Calculated properties

Within r2SCAN+rVV10//rev-vdW-DF2, the reaction H2* → 2 H* on Si-terminated tetragonal WSi2(112) precovered with 12.1 O per nm² (1.24 nm² cell) (remark: the same calculation in rev-vdW-DF2 missed its lab check on clean surfaces' barriers; the barrier may be too high, as the path starts above the reactants' lowest state; the surface itself rearranges; the layer rearranges into a higher form than its reference, and a lower one may exist; may include a further rebuilding of the surface) is found to have an energy of the transition state relative to the gas-phase reactant of 0.62 eV and an energy of the transition state less that on the clean surface, both relative to the gas of 0.07 eV.
solid Pb(C15H27Si)2 (C15H27Si has SMILES Cc1c(C)c([Si](C)(C)C(C)(C)C)[c-](C)c1C) (molecular crystal, space group P21/c, 2 formula units per primitive cell, an ordered model of a disordered crystal) was studied in rev-vdW-DF2 (remark: this method missed its lab check on differences between like compounds; this functional's sublimation energies depend on the pseudopotentials), where its static sublimation energy (no vibrations) equals 166.7 kJ/mol, its sublimation enthalpy at 298 K (estimated as the static energy minus 2RT) equals 161.7 kJ/mol, its energy to separate the crystal into unrelaxed molecules equals 175.2 kJ/mol and its energy change of a free molecule on relaxing from its shape in the crystal equals -8.5 kJ/mol.
fluorinated monoclinic-phase HfO2(-111) in a rearranged configuration with surface fluorine, at an adsorbed HF loading of 0.8/nm² (1.31 nm² cell) was studied in r2SCAN+rVV10 (remark: a rebuilt layer, which a real surface needn't reach; from a provisional projection), where its mean F-Hf ICOHP (added F bonded to 2 Hf) equals -3.37 eV and its mean F-Hf bond order ICOBI (added F bonded to 2 Hf) equals 0.35.
Within r²SCAN, a beryllium-for-aluminum substitution paired with a carbon-for-nitrogen substitution in aluminum nitride (AlN) (charge +4, C1 symmetry, local vibrational mode: the highest of 3, mainly a stretch of N-C) is found to have a share of the mode's kinetic energy (on the defect's C) of 0.54, a share of the mode's kinetic energy (on an N 1.37 Å from the defect's C) of 0.34, a share of the mode's kinetic energy (on the defect's Be) of 0.06, a share of the mode's kinetic energy (on an N 1.43 Å from the defect's C) of 0.03 and an angle of the motion from the c axis (for the defect's C) of 71 degrees.